We ran HSE06 on Au at a substitutional site in diamond-cubic Ge (space group Fd$\bar{3}$m) (at the measured lattice, charge 0, spin 1/2, about Cs symmetry, nucleus: Ge with 4 Ge at 2.45 Å, 4.0 Å from the atom with the most spin, mean of 2 alike) (remark: sensitive to the k-mesh; rough, as it's sensitive to the k-mesh; the isotropic part lacks core polarization) and found that its ⁷³Ge principal hyperfine coupling constant of smallest magnitude is -4.29 MHz, its intermediate-magnitude principal value of the ⁷³Ge hyperfine tensor is -4.53 MHz and its largest-magnitude principal value of the ⁷³Ge hyperfine tensor is -11.0 MHz.
When Cr at an interstitial site in zincblende SiGe (space group F$\bar{4}$3m) (an ordered alloy, charge +1, spin 5/2, about Td symmetry, nucleus: Ge with 4 Si at 2.39 to 2.40 Å, 4.9 Å from the atom with the most spin, mean of 4 alike) is calculated with HSE06 (remark: the isotropic part lacks core polarization), the ⁷³Ge principal hyperfine coupling constant of smallest magnitude is -1.91 MHz, the intermediate-magnitude principal value of the ⁷³Ge hyperfine tensor is -1.91 MHz and the largest-magnitude principal value of the ⁷³Ge hyperfine tensor is -2.13 MHz.